TaWMoN3 (R3), -0.75% biaxial strain in the (0001) plane by GGA-PBE → average DOS within approximately ±0.2 eV of the Fermi level 0.494 states/eV per atom, strain energy per atom 2.421 meV atom⁻¹, mean in-plane normal stress in the tension-positive convention -5.131 GPa
CuPt-type In₀.₅Al₀.₅P, (0001) plane strained biaxially by -1.5% by HSE06@PBE → calculated direct band gap 2.182 eV [experiment: In0.5Al0.5P (alloy, F-43m): smallest direct gap 2.61 eV (film, 6e+17 carriers per cm³, p-type cladding layer in laser structure, photoreflectance)]
tungsten arsenide WAs₂ (C2/m, monoclinic), under uniaxial strain of +3% in the [100] direction, other dimensions fixed by PET-OMat-S (machine-learned potential) → strain energy per atom 10.89 meV atom⁻¹, σ (uniaxial, tension positive) 6.430 GPa
molybdenum sulfide MoS₂, two-dimensional crystal by LDA (VWN) → calculated direct band gap 1.677 eV